Calculations on interstitial Be in TiN (space group Fm-3m) with DFT-r2SCAN (remark: not checked against measurements) yield an E$_{sol}$(Be) vs. bulk Be of 4.03 eV.
With r2SCAN on HSE06 geometries, we obtain for a calcium atom occupying a tin lattice site in rutile SnO$_2$ (charge -1, spin 1/2, about Cs symmetry, nucleus: Sn with 6 O at 1.99 to 2.08 Å, 4.77 Å from the atom with the most spin) a Voronoi spin population of the atom of -0.001 electrons.
Calculations on the reaction Ru(cymene)(chd)* → Ru(cyclo[C(CH(CH$_2$)(CH$_3$))CHCHC(CH$_3$)CHCH])(chd)* + H* on Ru(10-15) precovered with 5.9 NH per nm² (1.69 nm² cell, chd: 1,3-cyclohexadiene, cymene: p-cymene) with harmonic transition-state theory on optB88-vdW//rev-vdW-DF2 (remark: the same calculation in rev-vdW-DF2 missed its lab check on clean surfaces' barriers; the layer rearranges into a higher form than its reference, and a lower one may exist; an adsorbate's ring lies on the surface, and has nearly left its metal; an adsorbed state may be short-lived; the search may have missed a lower arrangement of the layer; a lower path, on which other bonds change too, may exist; may be too fast, as any rise to the separated fragments isn't counted) yield a log10 of the forward rate constant in s⁻¹ at 200 °C of 2.3, a log10 of the forward rate constant in s⁻¹ at 300 °C of 4.1 and a log10 of the forward rate constant in s⁻¹ at 400 °C of 5.3.
Calculations on a nickel atom occupying a silicon lattice site in RhSi (space group Pnma) with RPBE on r2SCAN geometries (remark: not checked against measurements) yield a dissolution energy of Ni with elemental bulk Ni and Si as reference states of 2.58 eV.
Calculations on a vertically stacked bilayer of SnSSe over PtSe$_2$ (SnSSe ordered S-Sn-Se from below) in AbC BcA stacking (stacking written from the bottom layer up, anion sites capitalized, lattice mismatch fully accommodated by strain) with r2SCAN+rVV10 (remark: not checked against measurements) yield a VBM relative to the vacuum level above (at 0.34 of the way from Γ to K) of -5.672 eV, a proportion of the valence-band-edge state localised in layer 1 from the bottom of 89 %, a proportion of the valence-band-edge state localised in layer 2 from the bottom of 11 %, a M-point conduction-band minimum (CBM) measured from the upper-surface vacuum level of -5.049 eV, a projected weight of the lowest-energy conduction band state on layer 1 from the bottom of 2 % and a projected weight of the lowest-energy conduction band state on layer 2 from the bottom of 98 %.
With PBEsol ΔSCF on r2SCAN+rVV10 geometries, we obtain for a C atom (bonded to H, 2 C and Ru; one of 7 alike) of intact adsorbed Ru(EtCp)2 on clean AlN(10-10) surface (0.59 nm⁻² coverage) (remark: not checked against measurements; partly dissociated, with a bond stretched by over 18%) a core-level C 1s binding-energy shift (relative to C bonded to H, 2 C and Ru in gaseous Ru(EtCp)2, a mean over 7 such atoms) of -0.45 eV.
Calculations on gaseous Sn(nBu)Cl2 (name: butyldichlorotin) with binary-encounter-Bethe (BEB) theory on G0W0 levels//ωB97X-D3(BJ) (remark: not checked against measurements) yield an electron-impact total ionization cross section (TICS) at 70 eV of 22.9 Å², an electron-impact total ionization cross section (TICS) at 100 eV of 21.8 Å², an electron-impact total ionization cross section (TICS) at 200 eV of 16.6 Å², an electron-impact total ionization cross section (TICS) at 500 eV of 9.48 Å² and an electron-impact total ionization cross section (TICS) at 1000 eV of 5.67 Å².
Calculations on interstitial Ta at the perfect 60° dislocation in Si (space group Fd-3m) (Burgers vector 1/2⟨110⟩, line along ⟨110⟩, glide plane (111), core structure: glide set, with a 5/7 ring and its core atoms paired along the line, one defect per 15.4 Å of line) with DFT-r2SCAN (remark: this method missed its lab check) yield an E$_b$ to the dislocation (E$_b$ > 0 attractive), E$_F$ − E$_{VBM}$ = 0.21 eV of 0.91 eV and an E$_b$ to the dislocation (E$_b$ > 0 attractive), E$_F$ − E$_{VBM}$ = 0.34 eV of 0.84 eV.
Calculations on MgZnO2 (Pmc21) with Ge on 12.5% of the Zn sites (2.6×10²¹ cm⁻³) (ordered alloy, periodic array of neutral dopants, at the undoped r2SCAN lattice, site symmetry m, no spin-orbit coupling) with LAK on r2SCAN geometries (remark: not checked against measurements; the host is distorted throughout the cell; another form is close in energy, and other methods may prefer it; one dopant per cell can't show mixed charge states) yield a free carriers per dopant in the host bands of 0.00.
With HSE06 on r2SCAN geometries, we obtain for an H atom (neighbours Zn at 1.61 Å (which has 2 O), Zn at 2.00 Å (4 O); nearest O at 2.47 and 2.80 Å) at an O vacancy with one H 2.2 Å away (charge -1; as H on metal; the missing O was bonded to 1 Ga and 2 Zn; the metals nearest to the vacant site are Zn at 1.6 Å, Ga at 1.7 Å, Zn at 1.7 Å, Zn at 2.7 Å and Zn at 3.3 Å) in amorphous InGaZnO4 (remark: such values missed their lab check, which had only other elements; a learned potential made the glass; it may ionize in a larger cell; metals trap two of the electrons, and in HSE06 such forms are almost never as stable as charge +1) a NQCC C_Q for ²H of 0.069 MHz and an EFG asymmetry parameter η of 0.07.
Calculations on the aqueous cleavage of the Si-O bond of SiH2(SiH3)-OH (a cluster model of silicon) by F⁻ (3 additional explicit water molecules, 1 M etchant, associative mechanism) with PBE0-D3(BJ)/SMD//B3LYP-D4 (remark: this method missed its lab check) yield a Gibbs energy of activation Δ‡G for TS1 measured from the isolated reactants (formation of the Si-F bond, 25 °C) of 51.9 kJ/mol and a relative free energy of the product complex (PC) at 25 °C, with the sum of the isolated reactants set to zero of 86.7 kJ/mol.
With rev-vdW-DF2, we obtain for the band of the symmetric Si-O stretch of OH bonded to Si (2 modes per cell) at the reacting site before the step O-H* + HfCl4 → O-HfCl3* + HCl on α-quartz SiO$_2$(0001) surface with 9.7 geminal silanols/nm² (computational cell 1.4 nm² in area) (remark: such values missed their lab check in r2SCAN+rVV10; less sure, as it couples to atoms that were held) an intensity-weighted mean harmonic frequency of 855 cm-1.
With HSE06+D3(BJ)//r2SCAN+rVV10, we obtain for a 2-atom Bi cluster on a free monolayer of MoS2, with one top S in 16 missing (lowest form found, unreacted with the surface) (remark: the same calculation in r2SCAN+rVV10 missed its lab check; each separated part has a vacancy of its own; the flat form isn't level) an average adatom–adatom binding energy per atom of the cluster, isolated-adatom reference (positive = attractive) of -1.18 eV and a detachment energy of one atom to an isolated adatom of -2.35 eV.
Calculations on an O atom (bonded to 1 O at 1.46 Å and 2 Hf at 2.25 to 2.26 Å; 0.0 Å from the defect's centre; 1.5 Å into the amorphous HfO2 from the interface) at an O dangling bond (backed by three Hf) (charge +1; 1.5 Å into the amorphous HfO2 from the interface) in a stack of amorphous HfO2 on monolayer MoS2 with r2SCAN ΔSCF on HSE06+D3(BJ) geometries (remark: atoms' shifts narrowly missed their lab check; one small model of the interface; the defect has rebonded away from its first site) yield a ΔE$_B$(O 1s) relative to the same atom in the defect-free system of 1.27 eV.
Calculations on the Si-N cleavage reaction in silicon nitride wet etching by aqueous OH⁻ (model cluster Si(NH$_2$)$_3$-NH$_2$) (4 additional explicit water molecules, 1 M etchant, associative mechanism) with ωB97M-V/SMD//B3LYP-D4 (remark: this method missed its lab check) yield a ΔE$_{elec}$ of the reactant complex vs. separated reactants of -40.6 kJ/mol, an electronic energy change from the separated reactants to the first transition state (forming the Si-O bond) of -4.0 kJ/mol, an E$_{el}$(INT1, adduct) − E$_{el}$(separated reactants) of -44.4 kJ/mol, a TS2 electronic energy (H transfer, vs. free reactants) of -37.8 kJ/mol, an E$_{el}$(INT2, adduct) − E$_{el}$(separated reactants) of -61.4 kJ/mol and a TS3 electronic energy (Si-N bond breaks, vs. free reactants) of -48.5 kJ/mol.
Calculations on the reaction AsH2* → AsH* + H* (decomposition of an adsorbed fragment; the group's H moves to a surface Ge atom that is bonded to its site, and its As atom bonds to a surface Ge atom that is bonded to its site) at neighbouring atoms of two dimers in one row (Ge-AsH2 and Ge-H) on otherwise clean germanium (001)-(2×1) surface (slab model with a 2.56 nm² lateral cell) with RPBE//r2SCAN+rVV10 (remark: r2SCAN+rVV10 missed its lab check on barriers) yield an energy barrier of 0.58 eV and a reverse activation energy of 0.62 eV.